Computed values

Calculations on tricopper silicide (space group #225) with r2SCAN meta-GGA yield a volume-specific absorption cross-section σ_abs/V of a small sphere in H₂O (400–700 nm) of 13 μm²/μm³ and a volume-specific absorption cross-section σ_abs/V of a small sphere in H₂O (700–1350 nm) of 11 μm²/μm³.
Calculations on Cu3Se2S (space group Cc) with r2SCAN meta-GGA yield a heat of formation of -0.22 eV/atom.